DFT results

DFT (PBEsol) predicts that an Ag3CuAl3(110) slab [I4mm] (film thickness 8.4 Å) (remark: doubtful: the k-mesh, or the interpolation on it, may be too coarse) has a vacuum work function of 4.5 eV.
r2SCAN meta-GGA gives a neutral W vacancy (VW) (next to 2 Ta and 6 W) in TaW8 [I4/mmm] (27 atoms per supercell) a mean outward displacement of first-shell atoms from the defect site of -0.029 Å and a max. displacement of host atoms of 0.080 Å.
HSE06 hybrid DFT gives a (111)-cut slab of Cu2P (approximately 12 Å thick, with Pd on the outermost Cu sites) a density of states within about 0.2 eV of the Fermi energy of 0.407 states/eV per atom.
HSE06 hybrid DFT gives the (11-20) surface of Ti4CP2N [P-3m1] (7.8 Å film) (remark: doubtful: it includes the strain energy of another functional's geometry) a surface energy σ of 2.2 J/m^2.
TM predicts that a Sc2BiSbO8(010) slab [Cmmm] (film thickness 10.4 Å) (remark: doubtful: it includes the strain energy of another functional's geometry) has a surface energy σ of 0.8 J/m^2.
Stillinger-Weber (force field) gives CdZn4S3Te2 [Imm2] a wavenumber of the lowest-lying optical phonon at the Brillouin zone centre (negative if imaginary) of 47.05 cm^-1.
DFT (PBEsol) gives Ca on the Pb site (CaPb) in UPbO4 [Pbcm] (substitution level 1/4) a cell length a of 5.473 Å, a cell parameter along the b axis of 7.897 Å, a c-axis lattice parameter of 8.124 Å, a mean dopant–neighbour distance over the 3 closest atoms of 2.410 Å and a ΔV/V (per-atom volumes) of -2.825 %.
r2SCAN meta-GGA gives a neutral Zn vacancy (7-fold site) in Ba2Zn6Sn3 [P31m] (33-atom cell, from the pure elements) a formation energy E_f of 0.8 eV.